Compound & Space group & System & Method & Remark & Result \\
\hline
α-cristobalite SiO2(101) surface with 4.9 Cl atoms per nm² & - & recoil ejection of SiCl from the surface, 39.05 eV center-of-mass recoil of SiCl along the outward normal, with its Si atom 1.88 Å below the highest atom and 3 Si-O bonds to the substrate, cell area 1.63 nm², T = 0 K, one trajectory & r2SCAN molecular dynamics & - & backward pull on the SiCl unit 40.3 fs into the trajectory 2.32 eV/Å; backward pull on the SiCl unit 47.53 fs into the trajectory 1.52 eV/Å; backward pull on the SiCl unit 53.98 fs into the trajectory 0.89 eV/Å; backward pull on the SiCl unit 61.74 fs into the trajectory 0.45 eV/Å; backward pull on the SiCl unit 68.58 fs into the trajectory 0.24 eV/Å \\
aluminum nitride AlN & - & v_Al-C_N, μ_tot(q = -2) = 0 μB, μ_tot(q = -3) = 1 μB, q = -2 in a metastable atomic configuration & DD-r2SCAN & a lower electronic state was found; the pair isn't bound at some charges & transition level ε(3-/2-) measured from the VBM 3.46 eV; transition level ε(3-/2-) measured down from the CBM 3.18 eV \\
zinc indium gallium oxide ZnInGaO4 & R3m, no. 160 & point defect Ce_Ga, orientationally averaged, ordered configuration, 1×10²⁰ cm⁻³ defects in the +1 charge state, without scattering by free carriers & r2SCAN + T-matrix and Boltzmann transport & this method missed its lab check on dopants that give free carriers; the real, disordered material conducts heat much less well & LTC at room temperature with the defect modelled solely by its mass difference ΔM 22.4 W/m·K \\
the reaction NiCp(NO)* → Ni(cyclo[CCHCHCHCH])(NO)* + H* on Si-terminated NiSi2(111) precovered with 7.8 H per nm² & - & 1.15 nm² cell & rev-vdW-DF2 & this method missed its lab check on clean surfaces' barriers; the layer rearranges into a higher form than its reference, and a lower one may exist; the surface itself rearranges & activation energy from the adsorbed reactant 1.50 eV \\
bare monoclinic HfO2(001) & - & Cl atom (bonded to Hf) of intact adsorbed HfCl4, coverage 0.95 per nm² & r2SCAN ΔSCF on r2SCAN+rVV10 geometries & not checked against measurements; the surface is metastable, as it has a lower form; partly dissociated, with a bond stretched by over 18%; a bond of the surface opens & Cl 2p3/2 BE shift (reference: Cl attached to Hf in HfCl4 vapor) -2.38 eV; Cl 2p3/2 CLS in the initial-state approximation, relative to Cl bonded to Hf in isolated HfCl4 molecules -1.31 eV; screening contribution to the Cl 2p3/2 binding energy shift with respect to Cl bound to Hf in gaseous HfCl4 -1.07 eV \\
bare (111)-oriented aluminum surface & - & ordered monolayer of the amine C18H39N (R-NH2 → RNH2*, R = octadecyl), molecular coverage 4.84 nm⁻², 1 per periodic cell & rev-vdW-DF2 & - & number of tail bonds in the gauche conformation 0 per cell; ⟨N_bonds⟩ (molecule–surface) 1 per molecule; bond distance between the adsorbate N and the surface Al 2.16 angstrom \\
SiF3 adsorbed on Si-terminated Mo3Si(110) precovered with 14.8 Si per nm² & - & 1.35 nm² cell & rev-vdW-DF2 & the surface itself rearranges; the layer has a lower arrangement that the search missed & q_ads (Bader) -0.29 e; ΔWF on adsorption 0.40 eV; top harmonic vibrational frequency of the adsorbed species 902 cm-1 \\
hafnium zirconium oxide HfZrO4 & Pc, no. 7 & W_Hf-Sc_Hf, atomically ordered alloy, global-minimum geometry for each charge state q & r²SCAN & not checked against measurements & relaxation volume in charge state 0 -3.6 Å³ \\
non-polar orthorhombic HfO2 (space group Pbcn) doped with 6.25 cat.% Ho and charge-balanced by oxygen vacancies on 1.56% of oxygen sites & - & fully relaxed, single Hf30Ho2O63 SQS & r2SCAN+rVV10 & - & mean Bader charge on Ho atoms 2.21 e; mean Bader charge on Hf atoms 2.73 e; mean Bader charge on O atoms -1.37 e \\
bare (001) surface of C54-TiSi2 & - & F atom (bonded to Ti; one of 2 alike) of intact adsorbed TiF4, at a coverage of 0.64/nm² & r2SCAN on r2SCAN+rVV10 geometries & the thin slab distorts; the surface is metastable, as it has a lower form & initial-state Bader charge of F (no core hole) -0.66 e; final-state partial charge on F from Bader analysis, including the charge of the core hole 0.01 e; screening electrons gained by the adsorbate with the core hole (Bader count, which overstates charge transfer) 0.62 \\
amorphous InGaZnO_x (In/Ga/Zn molar ratio 1/3/2) & - & O atom (bonded to 1 In and 2 Ga; 3.14 Å from the defect) at an O vacancy holding one H (charge -1; as H on metal; the missing O was bonded to 2 Ga and 1 Zn; nearest metals Ga at 1.5 Å, Ga at 1.6 Å, Zn at 2.0 Å, Ga at 3.5 Å and Zn at 3.5 Å) & LAK on r2SCAN geometries & such values missed their lab check; a learned potential made the glass; metals trap two of the electrons, and in HSE06 such forms are almost never as stable as charge +1 & ¹⁷O NMR quadrupolar coupling parameter C_Q 4.54 MHz \\
Al4Sb3As & P-43m, no. 215 & point defect Pt_Al, chemically ordered alloy, elemental reservoirs (Δμi = 0 for all species) & rev-vdW-DF2 with HSE06 band edges & not checked against measurements & midgap formation energy 1.58 eV; thermodynamically stable charge state at EF = E_VBM + Eg/2 0.00 e \\
solid Ni(S2CNEt2)2 & - & molecular crystal, space group P21/c, Z = 2 in the primitive cell & rev-vdW-DF2 & this method missed its lab check on differences between like compounds; melting and decomposition are ignored; this method overstates metal-organics' vapor pressures, on average over tenfold; this functional's sublimation energies depend on the pseudopotentials & log10(p_vap/Pa) at 225 °C 0.8 \\
gaseous SnH2(OH2) & - & name: aquadihydridotin & binary-encounter-Bethe (BEB) theory on G0W0 levels//ωB97X-D3(BJ) & not checked against measurements & total electron-impact ionization cross section at 70 eV 8.20 Å²; total electron-impact ionization cross section at 100 eV 7.59 Å²; total electron-impact ionization cross section at 200 eV 5.67 Å²; total electron-impact ionization cross section at 500 eV 3.20 Å²; total electron-impact ionization cross section at 1000 eV 1.91 Å² \\
amorphous InGaZnO_x (In/Ga/Zn molar ratio 2/1/3) & - & O atom (bonded to 1 In and 3 Zn at 1.93 to 2.48 Å), pristine structure from quench run 6 & LAK on r2SCAN geometries & such values missed their lab check; a learned potential made the glass; the sign means little, as η is near 1 & ¹⁷O NMR quadrupolar coupling parameter C_Q 2.45 MHz \\
gallium nitride GaN & - & v_N-S_N, charge +1, C1 symmetry, atom: the defect's S, with 4 Ga as neighbours & r²SCAN & - & single-atom spring constant k_max along the stiffest direction with all other atoms clamped 16.8 eV/Å²; self-force constant along the middle principal axis with the rest of the lattice frozen 15.4 eV/Å²; lowest eigenvalue of the single-atom Hessian (all other atoms frozen) 13.5 eV/Å² \\